HSE gives Hf2Co2Cu [P4/mbm] (remark: doubtful: it relaxed to a cell whose proportions differ from the given one's by over 8%) an E_f of 0.00 eV/atom. MACE-MPA-0 (machine-learned potential) predicts that Hf5ZrS3 [R3] has an E_f of -0.99 eV/atom. HSE predicts that Mg3Y3AgCuZn [P-6] (remark: doubtful: it includes the strain energy of another functional's geometry) has an E_f of -0.28 eV/atom. r2SCAN+rVV10 gives Pt6Cu2Zn [Fmmm] an E_f of -0.23 eV/atom.